With rev-vdW-DF2, we obtain for MoOCl3* → MoOCl2* + Cl* on Mo(110) precovered with 7.1 CH3/nm² (surface cell area 1.12 nm²) (remark: this method missed its lab check on clean surfaces' barriers; the barrier may be too high, as the path starts above the reactants' lowest state; the saddle has no imaginary mode on a rigid slab; the layer rearranges into a higher form than its reference, and a lower one may exist; an earlier saddle may be higher) an apparent activation barrier, referenced to the gas-phase reactant of -1.65 eV and a ΔEa,app (covered − clean), with gas-phase reference states of 3.51 eV. Calculations on HCOOH* → COOH* + H* on Ru(0001) precovered with 5.9 CH3/nm² (surface cell area 1.02 nm²) with optB88-vdW//rev-vdW-DF2 (remark: the same calculation in rev-vdW-DF2 missed its lab check on clean surfaces' barriers; any barrier to entering the layer is left out) yield an apparent activation barrier, referenced to the gas-phase reactant of -0.39 eV. With RPBE//rev-vdW-DF2, we obtain for the reaction Rh(cod)(Cp)* → Rh(Cp)* + cod* on Rh(111) precovered with 5.1 H per nm² (1.57 nm² cell, cod: 1,5-cyclooctadiene) (remark: any barrier to entering the layer is left out; DFT didn't follow the whole path) an apparent activation barrier, referenced to the gas-phase reactant of 2.26 eV. Calculations on HCOOH* → CHOH* + O* on acac-precovered Ir(211) (1.6 acac/nm²) (1.82 nm² cell, acac: acetylacetonate) with rev-vdW-DF2 (remark: this method missed its lab check on clean surfaces' barriers; the layer has a lower arrangement that the search missed; counts from the reactant's rearranged layer; the top may be too high, as its layer is in a higher form than the reactant's; the search may have missed a lower arrangement of the layer; any barrier to entering the layer is left out) yield an apparent activation barrier, referenced to the gas-phase reactant of -0.29 eV.